When gaseous BMe2(OEt)⁺ (doublet, cation of: ethoxydimethylborane) is calculated with ωB97X-D3(BJ), the shortest B-C distance (center to ligand) is 1.589 Å, the longest B-C distance (center to ligand) is 1.744 Å, the B-O distance is 1.277 Å, the C-B-C angle is 108 degrees, the smallest C-B-O angle is 119 degrees and the largest C-B-O angle is 133 degrees.